First-principles data

Sr3BCNCl2 (space group Pnma)
functional: r²SCAN
b-axis hole effective mass: 1.7 mₑ
hole effective mass along c: 12 mₑ
hole effective mass along a: 21 mₑ

Na2MnUN4 (space group P2/m)
functional: r²SCAN
electron effective mass m*: 1.90 mₑ

Ti2CoRh (space group P4/mmm)
functional: r²SCAN
bulk modulus B: 184 GPa

C18H28N2O2 (space group P-1)
functional: HSE
calculated band gap E_g: 4.24 eV